First-principles data

We ran rSCAN on IrAl2BiO8 (Cmmm) and found that its DOS near E$_{F}$ (about ±0.4 eV) is 0.121 states/eV per atom, its spin polarisation near the Fermi level is 0.02 % and its largest local spin magnetic moment μ$_{spin}$ is 1.070 Bohr magnetons.
We ran optB86b-vdW on orthorhombic Au$_{2}$V (Cmcm, orthorhombic) and found that its DOS near E$_{F}$ (about ±0.4 eV) is 0.944 states/eV per atom and its largest local spin magnetic moment μ$_{spin}$ is 1.807 Bohr magnetons.